Task: estimate the EV93 result for the (010) surface of CdZn4Se4Te in Imm2 (6.2 Å film).
Answer: conduction band minimum below the vacuum level 3.29 eV

Q: What does PBEsol give for a (100) film of Ca2Cu2Ga (about 8 Å thick, with Ba for the outermost Ca)?
A: The vacuum work function is 2.26 eV.

Q: What does PBEsol+DMFT give for cobalt at the chromium position (CoCr) in Cu3Au-type CrPt$_{3}$ (site fraction 1/8)?
A: The largest persistent d-electron local moment in the paramagnet is 3.521 μB and the largest instantaneous d-shell moment m$_{inst}$ is 3.764 μB.

Task: estimate the PBEsol result for a neutral Mg-on-Ti antisite in SrMg2Ti2O7 in Imm2 (24-atom cell) (remark: doubtful: the moment doesn't fit the electron count, so bands are partly filled on this k-mesh).
Answer: calculated largest energy gap near the Fermi level 2.104 eV and calculated ε(lowest unoccupied) − ε(highest occupied) 0.000 eV